{"formula": "Li2O2", "sg": "Immm", "case": "electrons", "xc": "r2SCAN+SOC", "thermoelectric power (TEP) at 900 K with doping of 1e+18 per cubic centimetre [μV K⁻¹]": -755, "thermoelectric power (TEP) at 900 K with doping of 1e+19 per cubic centimetre [μV K⁻¹]": -557, "thermoelectric power (TEP) at 900 K with doping of 1e+20 per cubic centimetre [μV K⁻¹]": -360, "thermoelectric power (TEP) at 900 K with doping of 1e+21 per cubic centimetre [μV K⁻¹]": -172}